Simulation summary

| crystal | symmetry | case | measured | method | remark | effective mass of electrons [mₑ] |
|---|---|---|---|---|---|---|
| C6H4BrNO | P21/c | at 2 GPa | - | r2SCAN+D3(BJ) | doubtful | 3.69 |
| monoclinic C$_8$H$_8$Br$_4$ | P2$_1$/c | - | - | HSEsol+SOC | doubtful | 2.07 |
| trigonal As$_4$B$_3$Ga$_3$P$_2$ | P3m1 | - | - | HSE06 | doubtful | 0.36 |
| Na2TeCl4Br2 | I4/mmm | - | - | r2SCAN | - | 0.50 |
| monoclinic Al$_2$F$_8$Hf | C2/m | fixed HfGa$_2$F$_8$ cell | - | LDA | doubtful | 2.37 |
| OsGa2 | Fddd | - | - | PBEsol | - | 2.03 |
| trigonal SZn | P3m1 | -0.8% isotropic strain within the (11-20) plane | unstrained SZn (hexagonal (C6v)): electron mass = 0.28 m_e (single crystal) | r2SCAN | - | 0.20 |
| tetragonal Ca$_2$Cu$_2$O$_2$S$_2$Zn | I4/mmm | +3% isotropic strain within the (100) plane | - | PBEsol | - | 0.20 |
| monoclinic C$_2$I$_4$O$_2$Pt$_2$ | C2/c | at p = 2 GPa | - | rVV10 | doubtful | 1.38 |
| monoclinic COY | C2/m | - | - | PBEsol | - | 0.78 |
| monoclinic CF$_2$OS | P2$_1$/c | - | - | rMS-RPBEl | - | 4.15 |
| triclinic C$_{10}$H$_{14}$N$_4$O$_3$ | P-1 | - | - | rVV10 | - | 1.58 |
| rhombohedral AlHfInMgO$_6$ | R3 | - | - | r2SCAN | - | 0.41 |
| rhombohedral BiNbO$_6$Sn$_2$ | R3 | +4.5% strain along the [11-20] axis, no transverse cell relaxation | - | LDA | doubtful | 1.56 |
| hexagonal Xe | P6$_3$/mmc | - | - | r2SCAN+D4 | - | 0.41 |
| tetragonal BeGeLiNaSe$_4$ | I-4 | under uniaxial strain of -0.5% in the [001] direction | - | r2SCAN | - | 0.69 |
| triclinic Ge$_2$H$_7$N$_3$O$_2$ | P-1 | - | - | r2SCAN+D3(BJ) | - | 1.56 |
| orthorhombic Ge$_2$HfO$_8$Si | Pmmm | fixed Ge$_2$TiSiO$_8$ cell | - | LDA | - | 0.56 |
| monoclinic C$_6$H$_3$Cl$_3$ | C2/c | at p = 1 GPa | - | r2SCAN+D3(BJ) | - | 3.06 |
| rhombohedral Bi$_2$GeTe$_4$ | R-3m | - | - | TASK | - | 0.22 |
| orthorhombic Ag$_2$GeS$_3$ | Cmc2$_1$ | - | - | r2SCAN | - | 0.17 |
| orthorhombic CaSe$_3$Sn$_2$ | Immm | - | - | r2SCAN | - | 0.18 |
| monoclinic AgAlMgSe$_3$ | Cm | - | - | HSE06 | - | 0.19 |
| monoclinic Au$_2$NaRb$_3$Sb$_2$ | Pm | fixed K$_3$NaAu$_2$Sb$_2$ cell | - | HSE06 | - | 0.30 |
| Mg2ZnGe2O7 | P-421m | - | - | r2SCAN | - | 0.35 |
| monoclinic Ga$_4$SSe$_3$ | Cm | sheared by +2.25% between the [010] and [100] axes | - | SCAN | - | 0.17 |
| monoclinic Ag$_2$AuKS$_2$ | C2/c | - | - | PBEsol | - | 0.39 |
| MgMnSe2 | P-4m2 | +2% biaxial strain in the (001) plane, other dimensions held | - | AM05 | doubtful | 2.00 |
| monoclinic C$_4$H$_4$N$_6$S$_2$ | C2/c | at p = 2 GPa | - | r2SCAN+rVV10 | - | 3.97 |
| SrO2 | Pnma | - | - | rMS-RPBEl | doubtful: the k-points may have missed a band edge, or a crossing of bands | 1.15 |
| 2H-SeZn | - | -2.25% strain along the [1-100] axis, no transverse cell relaxation | unstrained SeZn (F-43m): electron mass = 0.16 m_e (zone-centre band edge, estimated for 0 K) | HISS | - | 0.15 |
| chalcopyrite P$_2$SiZn | - | -1.6% isotropic strain within the (110) plane | unstrained P2SiZn (I-42d): electron mass = 0.11 m_e (300 K, Hall effect) | HSE06 | - | 0.33 |